DFT results

HSE06 ΔSCF on r2SCAN geometries gives the C–Ga complex (C(O)–Ga(Hf)) in HZO (space group Pc, no. 7) (polar orthorhombic phase, Hf and Zr in alternate (001) planes, charge -3, on the O site with 2 Hf at 2.12 to 2.24 Å and 2 Zr at 2.15 to 2.26 Å, atom: C with 1 Ga at 1.94 Å, 2 Zr at 2.15 to 2.19 Å and 1 Hf at 2.18 Å, part of the defect) (remark: such values missed their lab check) a core-level C 1s binding-energy shift (relative to C on O's site at charge -2) of 0.24 eV.

HSE06 ΔSCF predicts that a C atom (bonded to 4 Si at 1.87 to 1.89 Å; 4.9 Å from the defect's centre; 3.9 Å into the 4H-SiC from the interface at the Si face (0001) of 4H-SiC) at interstitial H (charge -1; 7.0 Å into the 4H-SiC from the interface at the C face (000-1) of 4H-SiC) in a stack of polar-face SiO2/4H-SiC interface model 3 (remark: atoms' shifts narrowly missed their lab check; one small model of the interface) has a core-level C 1s binding-energy shift (relative to the same atom without the defect) of -0.32 eV.

RPBE ΔSCF on r2SCAN+rVV10 geometries predicts that a C atom (in C5H4N; bonded to N and C, and to O of the surface) of reacted pyridine (split into C5H4N (on O and Pt) and H (on Pt)) on Pt(111) with a quarter monolayer of O adsorbed at fcc hollows in a (2×2) pattern (surface coverage 0.94 nm⁻²) (remark: not checked against measurements; other products may be lower) has a core-level C 1s binding-energy shift (relative to C bonded to H, N and C in gaseous pyridine, after adding the adsorbate-free surface's work function) of 0.57 eV.

HSE06 ΔSCF on r2SCAN+rVV10 geometries predicts that a C atom (in a molecule with no bond to the surface; bonded to 3 H and C; one of 2 alike) of intact adsorbed 3-hexyne on α-cristobalite SiO2(101) with OSiMe3 and OH coverages of 2.4 and 2.4 nm⁻² (surface coverage 0.61 nm⁻²) (remark: not checked against measurements; one of several forms of this termination; at best metastable, as a reacted form is lower) has a core-level C 1s binding-energy shift (relative to C bonded to 3 H and C in gaseous hexyne) of -1.10 eV.

HSE06 ΔSCF on r2SCAN+rVV10 geometries gives a C atom (bonded to 3 H and N; one of 6 alike) of intact adsorbed ZrCp(NMe2)3 on a-HfO2 functionalized with OH at 6.7 groups/nm² (surface coverage 0.84 nm⁻²) (remark: not checked against measurements; one small patch, and a learned potential made the glass; a bond of the surface opens) a core-level C 1s binding-energy shift (relative to C bonded to 3 H and N in gaseous ZrCp(NMe2)3) of -0.73 eV.

r2SCAN ΔSCF on r2SCAN+rVV10 geometries gives a C atom (in C8H21N2Si; bonded to N and 3 C; one of 2 alike) of reacted SiH2(NHtBu)2 (split into C8H21N2Si (on Mo) and H (on Mo)) on bare (110)-oriented molybdenum surface (surface coverage 0.65 nm⁻²) (remark: not checked against measurements; other products may be lower) a core-level C 1s binding-energy shift (relative to C bonded to N and 3 C in gaseous SiH2(NHtBu)2, after adding the adsorbate-free surface's work function) of -0.44 eV, an initial-state part of the C 1s shift (relative to C bonded to N and 3 C in gaseous SiH2(NHtBu)2, after adding the adsorbate-free surface's work function) of 1.47 eV and a final-state (screening) part of the C 1s shift (relative to C bonded to N and 3 C in gaseous SiH2(NHtBu)2, after adding the adsorbate-free surface's work function) of -1.91 eV.

r2SCAN ΔSCF on r2SCAN+rVV10 geometries predicts that a C atom (in C5H5; bonded to H and 2 C; C-C 1.39 to 1.43 Å; one of 2 alike) of reacted NiCp2 (split into C5H5Ni (on N) and C5H5 (on Ti)) on clean TiN(100) (surface coverage 0.86 nm⁻²) (remark: not checked against measurements; other products may be lower) has a core-level C 1s binding-energy shift (relative to C bonded to 4 H in gaseous CH4, after adding the adsorbate-free surface's work function) of -4.24 eV, an initial-state part of the C 1s shift (relative to C bonded to 4 H in gaseous CH4, after adding the adsorbate-free surface's work function) of -0.67 eV and a final-state (screening) part of the C 1s shift (relative to C bonded to 4 H in gaseous CH4, after adding the adsorbate-free surface's work function) of -3.57 eV.

HSE06 ΔSCF on r2SCAN+rVV10 geometries predicts that a C atom (bonded to 3 H and N; one of 6 alike) of intact adsorbed HfCp(NMe2)3 on bare Si0.5Ge0.5(100), with buckled dimers (p(2×2)) (coverage 0.82 per nm²) (remark: not checked against measurements; one random arrangement of the alloy; partly dissociated, with a bond stretched by over 18%; at best metastable, as a reacted form is lower) has a core-level C 1s binding-energy shift (relative to C bonded to 3 H and N in gaseous HfCp(NMe2)3) of -0.71 eV.